With r2SCAN, we obtain for FeY$_{2}$C in Immm, No. 71 (spins ferromagnetic) a density of states within about 0.4 eV of the Fermi level of 0.598 states/eV per atom, a spin polarisation near the Fermi level of -6.21 % and a largest spin moment on one atom of 2.131 μB.

With PBEsol, we obtain for HfNb$_{3}$O$_{8}$ in Pmmm, No. 47 (+1% uniaxial strain along [100]) a density of states within about 0.4 eV of the Fermi level of 0.480 states/eV per atom, an energy relative to the unstrained cell of 0.938 meV/atom and a uniaxial stress, positive in tension of 2.401 GPa.

Calculations on Ag$_{4}$SeF$_{2}$ in P2$_{1}$/m, No. 11 with r²SCAN+D3(BJ) yield a density of states within about 0.4 eV of the Fermi level of 0.192 states/eV per atom.

Calculations on Ga$_{3}$La in I4/mmm, No. 139 (on the lattice of YGa3) with PBEsol+SOC yield a density of states within about 0.4 eV of the Fermi level of 0.615 states/eV per atom.

Calculations on CuZnAg$_{8}$La$_{10}$ in I4/mmm, No. 139 with BEEF-vdW yield a density of states within about 0.4 eV of the Fermi level of 1.169 states/eV per atom.

Calculations on Zn$_{3}$Mg$_{3}$Ni$_{4}$Sr$_{2}$ in P2/m, No. 10 with AM05 yield a density of states within about 0.4 eV of the Fermi level of 0.532 states/eV per atom and an energy relative to the Cmmm order of -21.25 meV/atom.

Calculations on Al$_{2}$Mg$_{3}$Co$_{6}$Si in Immm, No. 71 (at 3 GPa) with HSEsol yield a density of states within about 0.4 eV of the Fermi level of 0.199 states/eV per atom.

With r2SCAN, we obtain for GaNi$_{2}$S$_{3}$ in Cm, No. 8 (Cm order) a density of states within about 0.4 eV of the Fermi level of 0.486 states/eV per atom and an energy relative to the Cc order of -31.68 meV/atom.

With BEEF-vdW, we obtain for BiSn$_{2}$Ag$_{12}$As in I4/mmm, No. 139 a density of states within about 0.4 eV of the Fermi level of 0.291 states/eV per atom.

Calculations on HfZrTaNbSn2 in Aem2 with PBEsol yield a density of states within about 0.4 eV of the Fermi level of 0.581 states/eV per atom and an energy relative to the C2 order of 0.530 meV/atom.

With v2-sregTM, we obtain for MnCr$_{4}$AgSe$_{8}$ in F$\bar{4}$3m, No. 216 (-2.4% biaxial strain in the (001) plane) a density of states within about 0.4 eV of the Fermi level of 0.245 states/eV per atom, a spin polarisation near the Fermi level of 86.28 % and a largest spin moment on one atom of 4.073 μB.

With v2-sregTM, we obtain for Fe$_{3}$Ir$_{4}$Co in I4/mmm, No. 139 (remark: doubtful) a density of states within about 0.4 eV of the Fermi level of 1.099 states/eV per atom, a spin polarisation near the Fermi level of 4.17 % and a largest spin moment on one atom of 2.392 μB.

With PBEsol+SOC, we obtain for Be8ZrTa3 in Fmmm a density of states within about 0.4 eV of the Fermi level of 0.390 states/eV per atom.

With r²SCAN+rVV10, we obtain for Al$_{3}$Cu$_{3}$Ni$_{3}$NbTi$_{2}$ in Imm2, No. 44 a density of states within about 0.4 eV of the Fermi level of 0.353 states/eV per atom.

With r2SCAN, we obtain for Al$_{2}$CoRh in Fm$\bar{3}$m, No. 225 a density of states within about 0.4 eV of the Fermi level of 0.372 states/eV per atom.

With LDA, we obtain for Ta2Ni3PdAu2 in Ibam (Ibam order with 50% unlike pairs) a density of states within about 0.4 eV of the Fermi level of 0.743 states/eV per atom.

With LDA, we obtain for MnP-type IrSi a density of states within about 0.4 eV of the Fermi level of 0.425 states/eV per atom.

With r²SCAN+D3(BJ), we obtain for TaMo$_{2}$TiS$_{8}$ in P$\bar{6}$m2, No. 187 (+0.8% uniaxial strain along [1-100]) a density of states within about 0.4 eV of the Fermi level of 0.293 states/eV per atom, an energy relative to the unstrained cell of 0.590 meV/atom and a uniaxial stress, positive in tension of 1.473 GPa.

With MS-PBEl, we obtain for Zr$_{7}$HfC$_{4}$O in R3m, No. 160 a density of states within about 0.4 eV of the Fermi level of 0.400 states/eV per atom.

Calculations on GaIn$_{5}$P$_{2}$As$_{4}$ in P4mm, No. 99 (at 4.5 GPa) with MS0 yield a density of states within about 0.4 eV of the Fermi level of 0.439 states/eV per atom.

Calculations on orthorhombic ReS4Se4W3 in Imm2 with MS0 yield a density of states within about 0.4 eV of the Fermi level of 0.200 states/eV per atom.

With LDA, we obtain for MoPt$_{2}$SnS$_{8}$ in P2/m, No. 10 (on the lattice of SnPt2MoSe8) a density of states within about 0.4 eV of the Fermi level of 0.361 states/eV per atom.

Calculations on CrBi4Te7 in C2/m (+1.6% biaxial strain in the (010) plane, other dimensions held) with r2SCAN yield a density of states within about 0.4 eV of the Fermi level of 0.170 states/eV per atom, a spin polarisation near the Fermi level of 84.61 %, a largest spin moment on one atom of 3.853 μB, an energy relative to the unstrained cell of 2.798 meV/atom and a mean in-plane stress, positive in tension of 0.770 GPa.

With HSE06, we obtain for Sn$_{2}$Nb$_{2}$S$_{7}$Se in P3m1, No. 156 a density of states within about 0.4 eV of the Fermi level of 0.256 states/eV per atom.

Calculations on VAu$_{2}$BaSe$_{4}$ in I222, No. 23 (spins ferromagnetic) with r2SCAN yield a density of states within about 0.4 eV of the Fermi level of 0.261 states/eV per atom, a spin polarisation near the Fermi level of 83.97 % and a largest spin moment on one atom of 1.227 μB.

With r2SCAN, we obtain for Co$_{3}$V in P6$_{3}$/mmc, No. 194 (+3% biaxial strain in the (0001) plane, other dimensions held) a density of states within about 0.4 eV of the Fermi level of 0.909 states/eV per atom, an energy relative to the unstrained cell of 37.12 meV/atom and a mean in-plane stress, positive in tension of 17.35 GPa.

Calculations on SrPtSn in P213 with r2SCAN yield a density of states within about 0.4 eV of the Fermi level of 0.355 states/eV per atom.

Calculations on Al$_{5}$Ga$_{3}$N$_{7}$Sb in P3m1, No. 156 with LAK yield a density of states within about 0.4 eV of the Fermi level of 0.069 states/eV per atom.

Calculations on Ga$_{2}$Cu$_{2}$ZrHf in P$\bar{6}$m2, No. 187 (P-6m2 order with 25% unlike pairs) with HSE06 yield a density of states within about 0.4 eV of the Fermi level of 0.363 states/eV per atom.

With r2SCAN, we obtain for Ta3WB4 in Pm a density of states within about 0.4 eV of the Fermi level of 0.260 states/eV per atom and an energy relative to the Cm order of -0.789 meV/atom.

Calculations on BiAu$_{2}$In in P$\bar{1}$, No. 2 with PBEsol yield a density of states within about 0.4 eV of the Fermi level of 0.340 states/eV per atom and an energy relative to the Pmmn order of -1.292 meV/atom.

With MS1, we obtain for TaGeNi12Ga2 in I4/mmm (-4.5% biaxial strain in the (001) plane) a density of states within about 0.4 eV of the Fermi level of 0.674 states/eV per atom.